Simulation summary

r2SCAN predicts that orthorhombic Co3InAu2Ni10 [Pmmm, #47] has a total magnetic moment per atom of 0.78 μ_B/atom. r²SCAN+rVV10 gives monoclinic ZnPt3Ti2 [C2/m, #12] a total magnetic moment per atom of 0.14 μ_B/atom. GAM gives Tl2MnBr6 [Fm-3m] a total magnetic moment per atom of 0.34 μ_B/atom. HSE06 predicts that tetragonal ZnAl3Mn4 [I4/mmm, #139] has a total magnetic moment per atom of 1.95 μ_B/atom. HSE06 predicts that the (10-10) hexagonal Ga3MnY2 surface [P6_3/mmc, #194] (14.3 Å film) has a total magnetic moment per atom of 0.64 μ_B/atom. HSE06 gives a (010)-oriented slab of Cu3GeO4 (about 11 Å thick (on the ordered crystal's own axes), with Se for the outermost O) a total magnetic moment per atom of 0.05 μ_B/atom. r²SCAN+rVV10 predicts that the (11-20) surface of CoRhF6 [R-3] (7.4 Å film) has a total magnetic moment per atom of 0.50 μ_B/atom. r2SCAN predicts that a (100)-oriented slab of Rh8Cr (about 8 Å thick ({110} on the underlying cubic axes), with Au for the outermost Rh) (remark: doubtful) has a total magnetic moment per atom of 0.06 μ_B/atom.